Simulation summary

Within r2SCAN meta-GGA, Co9 Cu1 Ta1 W1 (R3m) is found to have a calculated bandgap energy of 0.00 eV.
Within r2SCAN meta-GGA, Ni2GeS4 (Fd-3m) (+3% biaxial strain in the (001) plane) (remark: doubtful) is found to have an energy difference ΔE with respect to the unstrained lattice of 5.885 meV/atom.
Within r2SCAN meta-GGA, Cr3 O8 Zn3 (R3̄m) is found to have a magnetic moment per atom of 0.57 Bohr magnetons per atom.
Bi₂S₃ (bismuth sulphide) (P4̄2₁c) was studied in r2SCAN meta-GGA, where its median energy of optical excitations equals 3.950 eV.